Simulation summary

| compound | system | functional | C$_Q$(⁶⁹Ga) [MHz] | quadrupole asymmetry parameter | net spin within the atom's Voronoi cell [electrons] | s contribution to the site's PAW-sphere spin magnetisation [electrons] | l = 1 component of the spin population in the atom's PAW sphere [electrons] | d-orbital spin population in the atom's PAW sphere [electrons] |
|---|---|---|---|---|---|---|---|---|
| α-gallium mononitride | vacancy-Mn pair (v$_\text{N}$–Mn$_\text{Ga}$), charge +3, spin 2, about Cs symmetry, nucleus: Ga with 4 N at 1.92 to 1.98 Å, 2.97 Å from the atom with the most spin, mean of 2 alike | HSE | 14.9 | 0.63 | 0.010 | 0.002 | 0.005 | 0.002 |